Computed values

PET-MAD-S 1.6 (machine-learned potential) predicts that tetragonal BaMg3La2 (P4/mmm) has a lowest optical phonon at the zone centre (negative if imaginary) of 54.72 cm⁻¹.
DFT-r2SCAN predicts that Cr2Mn3Al (P4/mmm) has a lowest optical phonon at the zone centre (negative if imaginary) of 120.7 cm⁻¹.
DFT-PBEsol predicts that hexagonal PtAg5 (P-62m) has a lowest optical phonon at the zone centre (negative if imaginary) of 70.44 cm⁻¹.
MACE-MPA-0 (machine-learned potential) predicts that rhombohedral ordered Hg0.75Zn0.25Se0.5Te0.5 (R3m) has a lowest optical phonon at the zone centre (negative if imaginary) of 21.47 cm⁻¹.
PET-OMat-S (machine-learned potential) gives Na4GaI5 (C2/m) a lowest optical phonon at the zone centre (negative if imaginary) of 35.67 cm⁻¹.
PET-OMat-S (machine-learned potential) predicts that Sc2SbSe (Pnma) has a lowest optical phonon at the zone centre (negative if imaginary) of 64.47 cm⁻¹.
DFT-PBEsol gives rhombohedral Pt6Ga8Si (R-3) a lowest optical phonon at the zone centre (negative if imaginary) of 70.46 cm⁻¹.
DFT-PBEsol predicts that cubic ZrNbMn2 (Fm-3m) has a lowest optical phonon at the zone centre (negative if imaginary) of 221.7 cm⁻¹.
SevenNet-0 (machine-learned potential) gives hexagonal RbCaCO3F (P-6m2) a lowest optical phonon at the zone centre (negative if imaginary) of -74.54 cm⁻¹.
DFT-PBEsol gives tetragonal HfTi2V2N5 (I4/mmm) a lowest optical phonon at the zone centre (negative if imaginary) of 101.3 cm⁻¹.
DFT-r2SCAN gives Ni7Zn3 (C2/m) (remark: doubtful) a lowest optical phonon at the zone centre (negative if imaginary) of 101.6 cm⁻¹.
MACE-MPA-0 (machine-learned potential) gives tetragonal RuIrCu (P4/nmm) a lowest optical phonon at the zone centre (negative if imaginary) of 78.78 cm⁻¹.
DFT-PBEsol gives tetragonal Sr2Ca2Mg (I4/mmm) a lowest optical phonon at the zone centre (negative if imaginary) of 69.29 cm⁻¹.
DFT (LDA) gives tetragonal HfGaAl (P4/nmm) a lowest optical phonon at the zone centre (negative if imaginary) of 71.19 cm⁻¹.
DFT-PBEsol predicts that hexagonal Zr3Ir2AuAl3 (P-62m) has a lowest optical phonon at the zone centre (negative if imaginary) of 97.47 cm⁻¹.
DFT-PBEsol gives monoclinic Pb5CdS6 (C2/m) a lowest optical phonon at the zone centre (negative if imaginary) of 47.93 cm⁻¹.
AM05 gives tetragonal Cs2GeCl4Br2 (I4/mmm) a lowest optical phonon at the zone centre (negative if imaginary) of 37.15 cm⁻¹.
SevenNet-l3i5 (machine-learned potential) predicts that tetragonal Zr5GaSn2 (I4/mcm) has a lowest optical phonon at the zone centre (negative if imaginary) of 59.65 cm⁻¹.
DFT-PBEsol predicts that orthorhombic HfNb2P (Cmcm) has a lowest optical phonon at the zone centre (negative if imaginary) of 96.99 cm⁻¹.
rigid-ion Morse (force field) predicts that SrAl2TiO6 (C2/c) has a lowest optical phonon at the zone centre (negative if imaginary) of -31.22 cm⁻¹.
DFT-PBEsol gives Sr2Ag2In (P4/mbm) a lowest optical phonon at the zone centre (negative if imaginary) of 32.70 cm⁻¹.
DFT-PBEsol predicts that cubic Y2CoZn (Fm-3m) has a lowest optical phonon at the zone centre (negative if imaginary) of 81.99 cm⁻¹.
MACE-MPA-0 (machine-learned potential) gives tetragonal Ti5MoRu4 (P4/mmm) a lowest optical phonon at the zone centre (negative if imaginary) of 60.52 cm⁻¹.
EAM (force field) gives tetragonal Ag2Cu3 (I4/mmm) a lowest optical phonon at the zone centre (negative if imaginary) of 84.77 cm⁻¹.